Simulation summary

Calculations on the (10-10) surface of TiV2Mo6 [P-31m] with r2SCAN yield a surface energy of 2.85 J/m².
With r2SCAN+rVV10, we obtain for NbTlI₃Br₃(202̄5) surface [No. 146] a surface energy of 0.17 J/m².
Calculations on BiAl₂InSb₂(011̄3) surface [No. 156] with r2SCAN+rVV10 (remark: may be polar) yield a surface energy of 0.69 J/m².
With r2SCAN+rVV10, we obtain for thionyl fluoride(110) surface [No. 14] a surface energy of 0.14 J/m².
With r2SCAN+rVV10, we obtain for Mo₃S₃Br(112̄3) surface [No. 148] a surface energy of 0.66 J/m².
With r2SCAN, we obtain for the (001) surface of Rb2Zn5Sb4 [Cmcm] (another cut) a surface energy of 0.49 J/m².
Calculations on Ta₄AlSc₃O₁₆(010) surface [No. 2] with r2SCAN yield a surface energy of 1.15 J/m².
Calculations on Sn₂In₆Cd₂AsP₉(111̄) surface [No. 3] with r2SCAN+rVV10 (remark: may be polar) yield a surface energy of 0.90 J/m².